Simulation summary

Q: What does DFT-PBEsol give for Ir1 Ta1 Ti2 [P4$_2$/mmc] (remark: without LO-TO splitting)?
A: The highest zone-center phonon is 332 cm-1.

Task: estimate the DFT-r2SCAN result for Al3 As3 In1 P1 [P3m1].
Answer: computed band gap 1.46 eV

Task: estimate the DFT-PBEsol result for Pd1 Sb1 Sr1 [P-6m2].
Answer: resistivity at 300 K 23.0 μΩ cm

Q: What does RPA@r2SCAN give for Cl1 Cs1 F2 [R-3m]?
A: The formation energy is -1.74 eV/atom.

Task: estimate the MACE-MPA-0 (machine-learned potential) result for Ag1 Al1 Sc1 [P-6m2].
Answer: shear modulus (Hill average) 42.86 GPa, Young's modulus (Hill average) 107.4 GPa, elastic constant C11 160.0 GPa, elastic constant C12 60.10 GPa, elastic constant C13 36.96 GPa and elastic constant C33 93.97 GPa

Q: What does PET-OMat-S (machine-learned potential) give for Cs5CuAs2 [R-3m]?
A: The formation energy is -0.29 eV/atom.

Task: estimate the DFT-HSE06 result for Au2 Hg2 Mg1 Y1 [P-3m1].
Answer: bulk modulus 79 GPa

Q: What does DFT-r2SCAN give for As2 B2 In1 Sb1 [Imm2]?
A: The density is 6.010 g/cm³, the mean distance to the nearest neighbour is 2.223 Å, the lattice constant a is 3.400 Å, the lattice constant b is 12.21 Å, the lattice constant c is 5.432 Å and the mean distance from the In site to its 4 nearest neighbours is 2.792 Å.